- triclinic Cs<sub>3</sub>FrH<sub>4</sub>O<sub>4</sub> in P1, P1 order with 50% unlike pairs: r2SCAN+SOC computed band-gap energy 4.03 eV
- monoclinic IrGe in C2/m: hybrid DFT (HSE06) computed band-gap energy 0.00 eV [measured: IrGe (phase not stated): band gap = 0 eV (a metal, no gap)]
- orthorhombic AlBN<sub>2</sub> in Pmm2, at 4 GPa: hybrid DFT (HSE06) computed band-gap energy 3.91 eV
- Ga6AlN6As in R3m, at 2 GPa: DFT (r2SCAN) computed band-gap energy 0.00 eV
- Ni2SiO4 in Fd-3m, -0.5% uniaxial strain along [111]: r2SCANh computed band-gap energy 3.93 eV
- triclinic ZnCd<sub>2</sub>Mg<sub>2</sub>S<sub>5</sub> in P1, P1 order with 50% unlike pairs: hybrid DFT (HSE06) computed band-gap energy 3.10 eV
- orthorhombic SnAg<sub>2</sub>SSe<sub>2</sub> in Cmc2<sub>1</sub>: DFT (r2SCAN) computed band-gap energy 0.24 eV
- tetragonal CdPbSe<sub>2</sub> in P4/mmm: optB88-vdW computed band-gap energy 0.00 eV
- trirutile VTa<sub>2</sub>O<sub>6</sub>, +3% biaxial strain in the (001) plane, other dimensions held: DFT (LDA) (remark: not the ground state) computed band-gap energy 0.00 eV
- anti-ThCr2Si2-type BiGd<sub>2</sub>O<sub>2</sub>, -1% biaxial strain in the (001) plane: HSE12s computed band-gap energy 0.00 eV
- triclinic C<sub>10</sub>H<sub>10</sub>I<sub>2</sub>CdN<sub>6</sub>O<sub>2</sub> in P-1: HSE06+D3(BJ) computed band-gap energy 2.75 eV
- orthorhombic SnPbCu<sub>2</sub>SeTe<sub>3</sub> in Ama2: mBJ computed band-gap energy 0.65 eV